Simulation summary

## LiAg₂Cu₂Cl₅ [Cm]
PBE results
remark: doubtful: the cell and its end members may not have kept one structure
energy of mixing from Ag3Cu2Cl5 and Li3Cu2Cl5 in the C2/m structure: 4.648 meV/atom

## Li2AgCu2Cl5 [C2/m]
MACE-MPA-0 (machine-learned potential) results
remark: doubtful: the cell and its end members may not have kept one structure
energy of mixing from Ag3Cu2Cl5 and Li3Cu2Cl5 in the C2/m structure: -2.728 meV/atom